DFT results

Formula; Space group; Method; Visible light transmittance of a film 10 nm thick [%]; Negative of the ratio of the real to the imaginary part of the permittivity at 633 nm; R(633 nm) [%]; Reflectivity difference ΔR between polarisations at λ = 633 nm [points]
PbO2; Pnma; r2SCAN+rVV10; 68; 0.00; 22; 3